| formula | symmetry | system | theory | remark | result |
|---|---|---|---|---|---|
| trigonal CoCu | P-3m1 | (10-10)-oriented surface, d_slab = 4.4 Å | RPBE | - | mean density of states in a window of roughly ±0.2 eV centred on E_F 0.878 states/eV per atom; spin polarisation near the Fermi level -68.23 %; maximum atom-resolved spin moment 1.826 μB |
| CaF2-type NiSi2 | - | (111)-oriented surface, d_slab = 12.4 Å | GGA-PBE | - | mean density of states in a window of roughly ±0.2 eV centred on E_F 0.302 states/eV per atom |
| AuPdZn2 | Fm-3m | (110) surface, 8.8 Å film | GGA-PBE | doubtful | mean density of states in a window of roughly ±0.2 eV centred on E_F 0.382 states/eV per atom |
| orthorhombic Hf2ZrC3 | Immm | - | GGA-PBEsol | - | mean density of states in a window of roughly ±0.2 eV centred on E_F 0.146 states/eV per atom |
| hexagonal Pd2Ge | P-62m | (10-10) surface, 17.4 Å film | GGA-PBEsol | - | mean density of states in a window of roughly ±0.2 eV centred on E_F 0.270 states/eV per atom |
| monoclinic PbSi3CGe3 | Cm | (010)-oriented surface, d_slab = 3.8 Å | GGA-PBEsol | doubtful | mean density of states in a window of roughly ±0.2 eV centred on E_F 0.347 states/eV per atom |
| Mg | R-3m | (11-20) surface, 9.6 Å film | GGA-PBE | - | mean density of states in a window of roughly ±0.2 eV centred on E_F 0.516 states/eV per atom |
| monoclinic WReSe4 | Cm | isolated sheet, thickness of 2 layers | optB88-vdW | - | mean density of states in a window of roughly ±0.2 eV centred on E_F 0.450 states/eV per atom |
| orthorhombic Ru3Pt | Imm2 | (100)-oriented surface, d_slab = 4.1 Å | r2SCAN meta-GGA | doubtful | mean density of states in a window of roughly ±0.2 eV centred on E_F 1.356 states/eV per atom |
| Pt2Ni3Cu | - | slab model of the (001) surface, thickness ≈ 12 Å, indexed as {101} in the underlying tetragonal cell, Co substituted for the outermost Ni | RPBE | - | mean density of states in a window of roughly ±0.2 eV centred on E_F 1.208 states/eV per atom; spin polarisation near the Fermi level -52.29 %; maximum atom-resolved spin moment 1.799 μB |
| tetragonal Mn2CoNi | P4/mmm | (110)-oriented surface, d_slab = 8.1 Å | WC | - | mean density of states in a window of roughly ±0.2 eV centred on E_F 1.126 states/eV per atom; spin polarisation near the Fermi level 39.82 %; maximum atom-resolved spin moment 3.303 μB |
| monoclinic ordered PdGe0.5Si0.5 | P2_1/m | (010)-oriented surface, d_slab = 3.5 Å | GGA-PBEsol | doubtful | mean density of states in a window of roughly ±0.2 eV centred on E_F 0.481 states/eV per atom |
| rocksalt TiC | Fm-3m | (110)-oriented surface, d_slab = 15.3 Å | GGA-PBE | - | mean density of states in a window of roughly ±0.2 eV centred on E_F 0.327 states/eV per atom |
| Ru | - | slab model of the (10-10) surface, thickness ~12 Å, Ir replacing the outermost Ru atoms | PW91 | - | mean density of states in a window of roughly ±0.2 eV centred on E_F 1.086 states/eV per atom |
| HfSeTe | P3m1 | sheet, 3 layers | GGA-PBE | - | mean density of states in a window of roughly ±0.2 eV centred on E_F 0.208 states/eV per atom |
| monoclinic RuCo4 | C2/m | (001)-oriented surface, d_slab = 10.5 Å | vdW-DF-C09 | - | mean density of states in a window of roughly ±0.2 eV centred on E_F 1.559 states/eV per atom; spin polarisation near the Fermi level -27.60 %; maximum atom-resolved spin moment 1.561 μB |
| tetragonal SrGa4 | I4/mmm | (100)-oriented surface, d_slab = 6.6 Å | GGA-PBE | doubtful | mean density of states in a window of roughly ±0.2 eV centred on E_F 0.556 states/eV per atom |
| TaNbW2Si8 | Cmm2 | (010) surface, 12.0 Å film | GGA-PBE | - | mean density of states in a window of roughly ±0.2 eV centred on E_F 0.453 states/eV per atom |
| TiN | - | (110)-oriented surface, d_slab = 9.0 Å | r2SCAN meta-GGA | - | mean density of states in a window of roughly ±0.2 eV centred on E_F 0.371 states/eV per atom |
| hexagonal ordered Hf0.25Zr0.75 | P-6m2 | (11-20)-oriented surface, d_slab = 9.5 Å | GGA-PBEsol | doubtful | mean density of states in a window of roughly ±0.2 eV centred on E_F 0.970 states/eV per atom |
| trigonal Nb2WCN2 | P3m1 | (11-20)-oriented surface, d_slab = 5.9 Å | r2SCAN meta-GGA | - | mean density of states in a window of roughly ±0.2 eV centred on E_F 0.573 states/eV per atom |
| orthorhombic FeCoSeTe | Pmm2 | isolated sheet, 1L | DFT-LDA | - | mean density of states in a window of roughly ±0.2 eV centred on E_F 0.522 states/eV per atom |
| monoclinic PdNi5 | C2/m | - | GGA-PBE | - | mean density of states in a window of roughly ±0.2 eV centred on E_F 1.624 states/eV per atom; spin polarisation near the Fermi level -80.26 %; maximum atom-resolved spin moment 0.684 μB |
| ZrTiN2 | Pmmn | (010) surface, 8.8 Å film | r2SCAN meta-GGA | - | mean density of states in a window of roughly ±0.2 eV centred on E_F 0.403 states/eV per atom |
| W3Mo2 | Fmmm | (010) surface, 6.8 Å film | GGA-PBEsol | - | mean density of states in a window of roughly ±0.2 eV centred on E_F 0.914 states/eV per atom |
| Ta2NbSi6 | - | slab model of the (001) surface, ~13 Å slab cut parallel to {0001} of the hexagonal parent structure, with W occupying the outermost Ta sites | WC | - | mean density of states in a window of roughly ±0.2 eV centred on E_F 0.465 states/eV per atom |
| trigonal HfTa2C3 | P-3m1 | (10-10)-oriented surface, d_slab = 11.0 Å | GGA-PBEsol | - | mean density of states in a window of roughly ±0.2 eV centred on E_F 0.289 states/eV per atom |
| Bi | - | slab model of the (0001) surface, with a thickness of about 8 Å | rSCAN | - | mean density of states in a window of roughly ±0.2 eV centred on E_F 0.102 states/eV per atom |
| cubic VCo2Si | Fm-3m | (110)-oriented surface, d_slab = 8.0 Å | GGA-PBE | - | mean density of states in a window of roughly ±0.2 eV centred on E_F 0.770 states/eV per atom; maximum atom-resolved spin moment 0.953 μB |
| CaSi | - | (001) film, about 8 Å thick, with Ba for the outermost Ca | GGA-PBEsol | - | mean density of states in a window of roughly ±0.2 eV centred on E_F 0.518 states/eV per atom |
| NiH | Fm-3m | (001) surface, 5.6 Å film | BLYP | doubtful | mean density of states in a window of roughly ±0.2 eV centred on E_F 0.650 states/eV per atom |
| rhombohedral Ca2P | R-3m | (10-11)-oriented surface, d_slab = 3.5 Å | r2SCAN meta-GGA | - | mean density of states in a window of roughly ±0.2 eV centred on E_F 0.678 states/eV per atom |